First-principles data

HSE gives a film with its surfaces parallel to the (110) planes of intermetallic MgPdAuZn (~13 Å thick, outermost Au replaced by Pt) a theoretical electronic band gap of 0.00 eV.